First-principles data

| compound | space group | method | result |
|---|---|---|---|
| orthorhombic BaH4KLi | Cmcm, orthorhombic | DFT (r2SCAN) | average Bader volume per K atom 20.9 Å³; average Bader volume per Li atom 3.6 Å³; average Bader volume per Ba atom 28.3 Å³; average Bader volume per H atom 14.6 Å³ |
| orthorhombic Pd3Sc2Si4 | Cmce, orthorhombic | DFT (r2SCAN) | average Bader volume per Sc atom 11.2 Å³; average Bader volume per Pd atom 18.6 Å³; average Bader volume per Si atom 15.4 Å³ |